| compound | space group | theory | result |
|---|---|---|---|
| Be2PdSe3 | P42/mmc | r2SCAN | atomic volume 19 Å3/atom |
| ThVO4Cl | C2/m | r2SCAN+rVV10 | bulk modulus K 90 GPa |
| LaCrO4 | I41/amd | r2SCAN+U | bulk modulus K 114 GPa |
| Ag₂Sn | P3̄m1 | r2SCAN+rVV10 | bulk modulus K 81 GPa |